Computed values

Ru (Fm-3m), in shear on (001) along [110], other stresses relaxed / DFT-r2SCAN / strain normal to the shear plane at 1.4% shear strain: 0.0 % / strain normal to the shear plane at 3.5% shear strain: 0.2 %
Rh2Si (Pnma, no. 62), Co2Si-type structure, axes b < a < c, in shear on (010) along [001], other stresses relaxed / DFT-r2SCAN / strain normal to the shear plane at 17.5% shear strain: 1.1 % / strain normal to the shear plane at 21% shear strain: 1.6 % / strain normal to the shear plane at 24.5% shear strain: 2.4 % / strain normal to the shear plane at 28% shear strain: 3.4 % / strain normal to the shear plane at 31.5% shear strain: 4.6 %